DFT results

| crystal | space group | case | method | remark | result |
|---|---|---|---|---|---|
| indium monoarsenide | - | In-site vanadium, neutral defect with 2 unpaired electrons | r²SCAN + T-matrix and Boltzmann transport | this method missed its lab check; leaves out scattering by the defect's spin or reorientation; the host's gap nearly or wholly closes in this functional | lattice contribution to the thermal conductivity at 300 K with 1 × 10¹⁷ defects per cm³ 24.2 W/(m·K); phonon heat conductivity for 1 × 10¹⁸ defects per cubic centimetre at 300 K 24.1 W/(m·K); phonon thermal conductivity at 300 K and a defect density of 1 × 10¹⁹ cm⁻³ 23.2 W/(m·K); lattice contribution to the thermal conductivity at 300 K with 1 × 10²⁰ defects per cm³ 18.1 W/(m·K); phonon thermal conductivity at 300 K and a defect density of 1 × 10²¹ cm⁻³ 8.91 W/(m·K) |
| Al(N(CH₃)₂)3* → Al(N(CH₃)₂)2* + N(CH₃)₂* on Al-terminated Ni₂Al₃(10-11) | - | - | harmonic transition-state theory on optB88-vdW//rev-vdW-DF2 | the same calculation in rev-vdW-DF2 missed its lab check on barriers | 200 °C forward rate constant, log10(k/s⁻¹) 3.7; 300 °C forward rate constant, log10(k/s⁻¹) 5.4; 400 °C forward rate constant, log10(k/s⁻¹) 6.5; 300 °C reverse rate constant per site at unit coverages, log10(k/s⁻¹) 5.1; reactive sticking coefficient at 300 °C (log10) 0.0 |
| In₂O₃ in the amorphous phase | - | O atom (of a hydroxyl; neighbours In at 2.28 Å (which has 7 O), In at 2.35 Å (6 O), In at 2.58 Å (4 O); H at 0.967 Å; 0.97 Å from the defect) at interstitial H (charge -1; as a hydroxyl; nearest metals In at 2.6 Å, In at 2.7 Å, In at 2.7 Å, In at 2.9 Å and In at 2.9 Å) | r²SCAN | not checked against measurements; a learned potential made the glass; metals trap two of the electrons, and in HSE06 such forms are almost never as stable as charge +1; includes a lasting rearrangement of the glass; without the cell's charged background, about 0.2 eV higher per unit of positive charge; with the core hole its sign may differ | O 1s binding energy shift without final-state effects, relative to the O average in the defect-free film 0.12 eV; O 1s binding energy shift in the initial-state approximation, relative to the same atom without the defect 0.52 eV |
| amorphous mixed oxide of indium, gallium and zinc in the atomic proportions 10:1:1 | - | O atom (neighbours Ga at 1.81 Å (which has 4 O), Zn at 1.88 Å (4 O), In at 2.15 Å (5 O); 3.6 Å from the defect) at an O vacancy (charge 0; the missing O was bonded to 2 In and 1 Ga; nearest metals In at 1.7 Å, Ga at 1.8 Å, In at 2.6 Å, Zn at 3.7 Å and Ga at 3.8 Å) | r²SCAN ΔSCF | not checked against measurements; a learned potential made the glass | O 1s chemical shift in binding energy, referenced to the average of all O sites in the defect-free film 0.33 eV |
| the reaction H2O* → OH* + H* on Mo(321) precovered with 9.0 CO per nm² | - | 1.11 nm² cell | harmonic transition-state theory on optB88-vdW//rev-vdW-DF2 | the same calculation in rev-vdW-DF2 missed its lab check on clean surfaces' barriers; the layer rearranges into a higher form than its reference, and a lower one may exist; the layer has a lower arrangement that the search missed; the search may have missed a lower arrangement of the layer | 200 °C forward rate constant, log10(k/s⁻¹) 3.3; 300 °C forward rate constant, log10(k/s⁻¹) 5.1; 400 °C forward rate constant, log10(k/s⁻¹) 6.3 |
| Pt2Si | I4/mmm | free-standing 1.29 nm thick (001) film, 9 atomic layers, both faces Si-terminated, 300 K, current along [010] | RPBE on rescaled r²SCAN geometries | not checked against measurements | width-normalized ballistic conductance at ΔE_F = -0.2 eV 8.35 G₀/nm; width-normalized ballistic conductance at ΔE_F = -0.1 eV 7.72 G₀/nm; width-normalized ballistic conductance at ΔE_F = +0.1 eV 6.10 G₀/nm; width-normalized ballistic conductance at ΔE_F = +0.2 eV 6.52 G₀/nm |
| m-zirconium(IV) oxide | - | Zr-site Sn (SnZr), charge -1, spin 1/2, about C1 symmetry, nucleus: O with 3 Zr at 2.13 to 2.21 Å and 1 Sn at 2.32 Å, 2.32 Å from the atom with the most spin | DD-PBE0 on HSE06 geometries | this charge is never the stable one | ¹⁷O isotropic hyperfine coupling constant -98.4 MHz; A_dip(¹⁷O) (A∥ = A_iso + 2A_dip) -11.1 MHz; electric quadrupole interaction constant eQV_zz/h of O-17 -1.05 MHz; spin-up minus spin-down electron count in the atom's Voronoi cell 0.089 electrons |
| 4H-SiC | P63mc | Ta on Si's site, 4H polytype, charge -1, spin 1, on the quasi-cubic site of Si, about C3v symmetry, nucleus: Si with 4 C at 1.86 to 1.91 Å, 3.31 Å from the atom with the most spin, mean of 3 alike | HSE06 | the isotropic part lacks core polarization | ²⁹Si HFC A_xx (principal value of smallest magnitude) -23.6 MHz; ²⁹Si hyperfine parameter A_2 (principal values ordered by magnitude) -23.9 MHz; largest-magnitude principal value of the ²⁹Si hyperfine tensor -25.9 MHz |